With HSE06 hybrid DFT, we obtain for SrFeO3 in Pm-3m a magnetization M of 0.8 μ_B/atom.
With r2SCAN meta-GGA, we obtain for BaGe2O3 in #155 a magnetization M of 0.0 μ_B/atom.
With r2SCAN meta-GGA, we obtain for HfSrSiO5 in #15 a magnetization M of 0.0 μ_B/atom.
With HSE06 hybrid DFT, we obtain for GaTlO3 in #33 a magnetization M of 0.0 μ_B/atom.
With r2SCAN meta-GGA, we obtain for InMo2O4 in P-6m2 a magnetization M of 0.0 μ_B/atom.
With r2SCAN meta-GGA, we obtain for Gd5Ru2O12 in C2/m a magnetization M of 0.0 μ_B/atom.
With r2SCAN meta-GGA, we obtain for CuPt2CsSi in #119 a magnetization M of 0.0 μ_B/atom.
Calculations on ZrV4O12 in R-3 with r²SCAN+U yield a magnetization M of 0.0 μ_B/atom.
Calculations on Hf2NiGd4O12 in #2 with r2SCAN meta-GGA yield a magnetization M of 0.0 μ_B/atom.
Calculations on MgPtO4H2 in #14 with r2SCAN meta-GGA yield a magnetization M of 0.0 μ_B/atom.
Calculations on ZnMg3O4 in #166 with HSE06 hybrid DFT yield a magnetization M of 0.0 μ_B/atom.
With r2SCAN meta-GGA, we obtain for MoNb5C6 in #63 a magnetization M of 0.0 μ_B/atom.
Calculations on ScAgBaTe3 in #63 with r2SCAN meta-GGA yield a magnetization M of 0.0 μ_B/atom.
Calculations on Al10CuPtTi3 in #123 with r2SCAN meta-GGA yield a magnetization M of 0.0 μ_B/atom.
Calculations on BaInF5 in P21/c with r2SCAN meta-GGA yield a magnetization M of 0.0 μ_B/atom.
With r²SCAN+rVV10, we obtain for MoS2 in #187 a magnetization M of 0.0 μ_B/atom.
With r2SCAN meta-GGA, we obtain for Zr2NiTe4 in #12 a magnetization M of 0.0 μ_B/atom.
Calculations on SbS2 in #164 with r²SCAN+rVV10 yield a magnetization M of 0.0 μ_B/atom.
Calculations on Mo7Mg3O24 in #2 with r²SCAN+U yield a magnetization M of 0.0 μ_B/atom.
Calculations on VInI3 in #63 with r²SCAN+rVV10 (remark: the magnetic order is undecided) yield a magnetization M of 0.6 μ_B/atom.
With r²SCAN+rVV10, we obtain for Ca3CO in #62 a magnetization M of 0.0 μ_B/atom.
Calculations on Ca4Ni4MoO28P7 in #1 with r²SCAN+U yield a magnetization M of 0.0 μ_B/atom.
With r2SCAN meta-GGA, we obtain for Er2Pt9Ga3 in I4/mmm (remark: 4f moments left out) a magnetization M of 0.0 μ_B/atom.
With r2SCAN meta-GGA, we obtain for Hg5Pd3Y2Te2 in #38 a magnetization M of 0.0 μ_B/atom.